Calculated properties

BaLaCo2O6 (space group P42/mmc, No. 131) was studied in DFT-r2SCAN, where its volume per atom equals 11.6 Å³/atom. Within DFT-r2SCAN, HfIr (space group Cmcm) is found to have a mass per unit volume of 17.26 g cm⁻³, a cohesive energy per atom of 7.80 eV atom⁻¹ and a density of states at the Fermi energy of 0.312 per eV per atom. Within DFT-r2SCAN, RbSbF6 (rubidium hexafluoroantimonate) (space group P42/mcm, No. 132) is found to have a magnetic moment of 0.00 Bohr magnetons per atom. LiFe2O3 (space group P21, No. 4) was studied in DFT-r2SCAN, where its volume per atom equals 11.0 Å³/atom. LaAc2Al3 (space group P63/mmc, No. 194) was studied in DFT-r2SCAN, where its enthalpy of formation equals -0.31 eV atom⁻¹. Li4NiFe3O8 (space group C2, No. 5) was studied in DFT-r2SCAN, where its cohesive energy per atom equals 4.79 eV atom⁻¹. TaMo2B4 (space group Immm) was studied in DFT-r2SCAN, where its magnetic moment equals 0.00 Bohr magnetons per atom. Within DFT-r2SCAN, Cs13Ag5F19 (space group P-1, No. 2) is found to have a mass per unit volume of 4.90 g cm⁻³, a decomposition energy (negative if stable) of 48 meV per atom and a cohesive energy per atom of 3.43 eV atom⁻¹. CsCoS2 (space group Immm, No. 71) was studied in DFT-r2SCAN, where its energy gain of the FM state over the most stable alternative spin configuration equals -49 meV per magnetic atom. Within r²SCAN+rVV10, Na2MgSnSe4 (space group P2/m, No. 10) (metal: Na, role: anode) is found to have a V_avg (vs. Na, lower cutoff 0.05 V) of 0.94 V, a Na storage capacity down to 0.05 V of 425 mAh/g and a volumetric change when discharged against sodium to a 0.05 V cut-off of 127 %. Tl2AgAsSe4 (space group I-42m, No. 121) was studied in r²SCAN+rVV10, where its mass per unit volume equals 7.06 g cm⁻³, its decomposition energy (negative if stable) equals 17 meV per atom and its cohesive energy per atom equals 2.97 eV atom⁻¹. Lu3Re7B2 (space group R-3m, No. 166) was studied in DFT-r2SCAN, where its computed bandgap equals 0.00 eV. NaHoO2 (space group R-3m) was studied in DFT-r2SCAN, where its mass per unit volume equals 6.75 g cm⁻³ and its decomposition energy (negative if stable) equals 9 meV per atom. La3Mn2Sb3O14 (space group R-3m, No. 166) was studied in r²SCAN+U, where its largest site-resolved magnetic moment equals 4.28 μ_B, its J_s equals 0.00 T and its energy gain of the FM state over the most stable alternative spin configuration equals -1 meV per magnetic atom. YAu2Si2 (space group I4/mmm, No. 139) was studied in DFT-r2SCAN, where its B_0 equals 127 GPa. Sc2Rh6B (space group Fm-3m) was studied in DFT-r2SCAN, where its enthalpy of formation equals -0.81 eV atom⁻¹. Within r²SCAN+U, Fe3TcO6 (space group P1, No. 1) is found to have a magnetic moment of 0.30 Bohr magnetons per atom. Within DFT-r2SCAN, Sr2MnMoO6 (space group P21/c) is found to have a mass per unit volume of 5.53 g cm⁻³, a decomposition energy (negative if stable) of -9 meV per atom and a cohesive energy per atom of 5.63 eV atom⁻¹. Experimentally, Sr2MnMoO6 ((NH4)3FeF6 type, Fm-3m) has a density of 5.516 g/cm³ (X-ray density). Within DFT-HSE06, YThTaO6 (space group P1, No. 1) is found to have a computed bandgap of 4.92 eV. Within DFT-r2SCAN, Cu2Mg3S4 (space group R-3m) is found to have a mass per unit volume of 3.70 g cm⁻³, a decomposition energy (negative if stable) of 36 meV per atom and a cohesive energy per atom of 3.90 eV atom⁻¹. Within DFT-HSE06, ZrBeAs2 (space group P3m1, No. 156) is found to have a volume per atom of 18.9 Å³/atom. Ca2Ni5Ga (space group P-3m1, No. 164) was studied in r²SCAN+rVV10 (remark: the magnetic order is undecided), where its largest site-resolved magnetic moment equals 0.53 μ_B, its J_s equals 0.10 T, its magnitude of the spin polarization at the Fermi level equals 16 % and its energy gain of the FM state over the most stable alternative spin configuration equals 0.0 meV per magnetic atom. Within DFT-r2SCAN, Ta4WGe3 (space group I4/mcm, No. 140) is found to have a volume per atom of 16.2 Å³/atom. CsCl-type thorium monotelluride was studied in DFT-r2SCAN, where its G equals 54.4 GPa and its Young's modulus of elasticity equals 135 GPa.